First-principles data

crystal, system, theory, remark, "core-level Ta 4f7/2 binding energy (from the Fermi level, calibrated to one measured line) [eV]", core-level Ta 4f7/2 binding-energy shift (relative to the substrate's own line) [eV]
bare (110)-oriented tantalum surface, "Ta atom (in Cl3Ta; bonded to 3 Cl, and to 4 Ta of the surface) of reacted TaCl5 (split into Cl3Ta (on Ta) and 2 × Cl (on Ta)), coverage 0.81 per nm²", PBEsol ΔSCF on r²SCAN+rVV10 geometries, "its lab check passed, but had no case like this; other products may be lower; less sure for a transition metal in a compound", 22.82, 1.25